We ran r2SCAN shifted to the HSE06 gap on orthorhombic F₄K₂ORu in Pbam and found that its static refractive index n(0) is 2.15, its electronic dielectric constant is 4.62, its n(589 nm) is 2.58, its Δn (long-wavelength limit) is 1.426, its birefringence at 589 nm is 2.284 and its threshold energy for direct absorption of 1 per micrometer is 2.82 eV.

When triclinic Bi₇O₂₄SrTi₆ in P1 is calculated with DFT (r2SCAN), the average Sr Bader charge is 1.64 e, the average Bi Bader charge is 2.01 e, the average Ti Bader charge is 2.31 e and the average O Bader charge is -1.23 e.

When tetragonal AlLa₂Pd₄Si₃ in P4̄m2 is calculated with DFT (r2SCAN), the interband ε2 at 0.5 eV is 90, the interband ε2 at 0.75 eV is 45, the interband ε2 at 1 eV is 26, the interband ε2 at 1.25 eV is 16, the interband ε2 at 1.5 eV is 14 and the interband ε2 at 2 eV is 13.

We ran DFT (r2SCAN) on orthorhombic Ga₄NiRhSr₂ in Amm2 and found that its spectral width of the hyperbolic regime is 0.00 eV and its mean interband ε″ (800–2500 nm) is 38.